DFT results

Within HSEsol, CsTlCl3 (cesium thallium chloride) (Fm-3m) is found to have a calculated smallest direct gap of 2.47 eV, a calculated Eg^SOC of 1.70 eV, a calculated density of 4.36 g/cm^3 and an energy relative to the most stable decomposition products of 7 meV/atom. In experiments on CsTlCl3 (perovskite), the optical gap is 2.5 eV (approximate).
HfCo2Si2 (hafnium cobalt silicide) (I4/mmm) was studied in PBE, where its enthalpy of formation equals -0.8 eV atom⁻¹.
Within r2SCAN, LiMgMnTe3 (lithium magnesium manganese telluride) (Cm) is found to have an average volume per atom of 32 Å3/atom.
Within PBE, Co2NiGa intermetallic (I-4m2) is found to have an average volume per atom of 12 Å3/atom.
Within r2SCAN, LaAg2O4 (lanthanum silver oxide) (I41/a) is found to have a maximum on-site magnetic moment of 0.37 Bohr magnetons.
Li2MoO4 (lithium molybdenum oxide) (P63) was studied in PBE, where its enthalpy of formation equals -2.2 eV atom⁻¹. As measured, Li2MoO4 (R-3) has a formation enthalpy of -363.36 kcal/mol (298 K).
Within r2SCAN, B2 C1 Rh2 U1 (I4/mmm) is found to have an average volume per atom of 12 Å3/atom.
Within G0W0@HSE06, Cs2AuSb (Cmcm) (start: HSE06) is found to have a smallest direct quasiparticle gap from G0W0 on top of HSE06 of 2.29 eV and a smallest vertical gap relative to the band gap Eg, both from HSE06-based G₀W₀ of 0.06 eV.
Within PBE, CaZrCoSi (calcium zirconium cobalt silicide) (P4/nmm) is found to have an average volume per atom of 21 Å3/atom.
Within optB86b-vdW, 3R-TaSe2 (R3m) is found to have an IP of the freestanding monolayer of 5.53 eV, a vacuum level offset ΔE_vac between the two sides of an isolated layer of 0.00 eV, a calculated ΔEg (free-standing 1L − bulk) of 0.00 eV, a net sheet magnetisation of a free-standing layer of 0 μB per nm² and an energy cost of exfoliation per unit area (ΔE_exf) of 26.7 meV/Å².
Within r2SCAN, F5 Lu3 S1 Se1 (R3m) is found to have a calculated smallest direct gap of 2.95 eV.
Within PBE, RbAgUSe3 (Cmcm) is found to have a calculated density of 6.19 g/cm^3, an energy relative to the most stable decomposition products of -71 meV/atom, a cohesion energy of 3.94 eV atom⁻¹ and a Fermi-level density of states of 0.50 per eV per atom.
Cl1 Hg3 O2 (P-1) was studied in r2SCAN+D4, where its calculated density equals 8.67 g/cm^3.
Within r2SCAN, Ti3O (titanium oxide) (P6222) is found to have a net spin moment of 0.0 Bohr magnetons per atom.
Ba2Rh3Pb intermetallic (R-3m) was studied in r2SCAN, where its calculated energy band gap equals 0.0 eV.
Cd2 F13 Li1 Te2 (P1) was studied in r2SCAN+D4, where its net spin moment equals 0.0 Bohr magnetons per atom.
Within r2SCAN, Y4MgS7 (yttrium magnesium sulfide) (Cm) is found to have a calculated density of 3.79 g/cm^3 and an energy relative to the most stable decomposition products of 25 meV/atom.
Li3NO4 (Pmn21) was studied in r2SCAN, where its enthalpy of formation equals -1.3 eV atom⁻¹.
Within r2SCAN, USc2Zr2Pt5 intermetallic (Cmcm) (no spin) is found to have an average volume per atom of 19 Å3/atom.
Within HSE06, Na9Sm6NbO16 (sodium samarium niobium oxide) (P-42m) is found to have an average volume per atom of 14 Å3/atom.
Na2MnIrO6 (sodium manganese iridium oxide) (C2/m) was studied in r2SCAN+U, where its average volume per atom equals 10 Å3/atom.
Within r2SCAN+rVV10, VI3 (vanadium iodide) (P63/mcm) is found to have a maximum spin polarization of the current over all directions of 0.0 %, a maximum altermagnetic splitting ΔE_max of 0.00 eV, an average altermagnetic spin splitting of 0.000 eV and an energy by which the lowest altermagnetic ordering is favored over its best non-AM competitor of -42.3 meV per magnetic atom.
Within PET-MAD, Zr2TiSi6 (zirconium titanium silicide) (Cmcm) (temperature: 1600) is found to have a mean CLTE, 300 K to 1600 K (MD, universal potential) of 12.8 ppm/K and a thermal expansion anisotropy (max − min over the cell axes) from 300 K to 1600 K in MD with a universal interatomic potential of 8.4 ppm/K.
Within r2SCAN+rVV10, Tl2AgBSe4 (Cm) is found to have an average volume per atom of 28 Å3/atom.